{"compound": "MoPd8", "space_group": "I4/mmm, No. 139", "system": "+1.5% biaxial strain parallel to (001), zero out-of-plane strain", "method": "HSE06 hybrid DFT", "calculated Eg [eV]": 0.0}
{"compound": "CsPbCO3H", "space_group": "P-6m2, No. 187", "system": "at 1.5 GPa", "method": "r2SCAN meta-GGA", "a-axis lattice constant [Å]": 5.407, "c-axis length [Å]": 4.800, "mass density [g/cm³]": 5.481, "average nearest-neighbour interatomic distance [Å]": 1.855, "shortest bond length from C to its first coordination sphere [Å]": 1.292, "longest C–neighbour distance in the first coordination sphere [Å]": 1.292}
{"compound": "TiC", "space_group": "P6_3/mmc, No. 194", "system": "at 2 GPa", "method": "r2SCAN meta-GGA", "calculated Eg [eV]": 0.0}
{"compound": "VWCN", "space_group": "P3m1, No. 156", "system": "+1.6% [1-100] uniaxial strain", "method": "MACE-MPA-0 (machine-learned potential)", "cell volume per atom [Å³ per atom]": 10}
{"compound": "Sr3FeBi2O9", "space_group": "P-3m1", "method": "DFT (PBEsol)", "remark": "without LO-TO splitting", "highest phonon wavenumber at q = 0 (without LO–TO splitting) [1/cm]": 584}
{"compound": "YGaCl6", "space_group": "R-3, No. 148", "method": "LMBJ", "remark": "doubtful", "harmonic mean of the directional hole effective masses [mₑ]": 3.158}
{"compound": "PF3", "space_group": "P6_3, No. 173", "system": "at 4 GPa", "method": "MVS", "average electron effective mass [mₑ]": 1.73}
{"compound": "ScTaP2", "space_group": "P4/mmm, No. 123", "method": "OFR2", "electronic density of states near the Fermi level (within about 0.2 eV) [states/eV per atom]": 0.490, "Fermi velocity averaged over the Fermi surface [10⁵ m/s]": 6.811}